Calculated properties

1. free-standing (001) slab of polar orthorhombic (Pca21) ZrO₂ with 8 cation layers, polar axis c, 1×2 cell, with 1 × (O²⁻ added on the positive face and O²⁻ taken off on the negative face) per 53 Å² cell: r2SCAN+rVV10 (remark: not checked against measurements) tensile surface stress along the 5.06 Å in-plane lattice vector (compression negative) 1.08 N/m, surface stress f⊥ (perpendicular to the 5.06 Å cell edge, positive for tension) 1.24 N/m, shear surface stress along the 5.06 Å cell edge (absolute value) 1.73 N/m
2. slab model of the tetragonal Hf₀.₅Zr₀.₅O₂ (110) surface (P42/nmc, free-standing, 6 cation layers), indexed on a 3.6 × 3.6 × 5.2 Å cell, Hf and Zr in alternate planes, with 1 HF taken up on each face per 26 Å² cell: r2SCAN+rVV10 (remark: not checked against measurements; it may have no barrier to the lower form; only metastable) tensile surface stress along the 5.06 Å in-plane lattice vector (compression negative) 1.93 N/m, surface stress f⊥ (perpendicular to the 5.06 Å cell edge, positive for tension) 3.77 N/m, shear surface stress along the 5.06 Å cell edge (absolute value) 0.00 N/m